Q: What does DFT-PBEsol give for the SiSn (10-10) surface (#164) (11.0 Å film, hydrogen-capped)?
A: The theoretical band-gap energy is 0.7 eV.

Q: What does r2SCAN+SOC give for Nb3Ag2 (Fmmm)?
A: The theoretical band-gap energy is 0.0 eV.

Q: What does GAM give for the HgIn2PbCl4 (010) surface (#12) (10.8 Å film)?
A: The theoretical band-gap energy is 1.8 eV.

Task: estimate the HISS result for the BaAlSnH (11-20) surface (#156) (9.1 Å film).
Answer: theoretical band-gap energy 0.9 eV

Task: estimate the HSE12s result for TaRhNiCu (#119).
Answer: theoretical band-gap energy 0.0 eV

Q: What does DFT-HSE06 give for the WHg2TlF6 (001) surface (#71) (9.7 Å film)?
A: The theoretical band-gap energy is 0.0 eV.

Q: What does DFT-r2SCAN give for the (10-10) surface of Rb2NaRhBr6 (P-3m1) (12.7 Å film)?
A: The theoretical band-gap energy is 1.9 eV.

Q: What does DFT-PBEsol give for the HfPdCu (110) surface (#107) (11.9 Å film)?
A: The theoretical band-gap energy is 0.0 eV.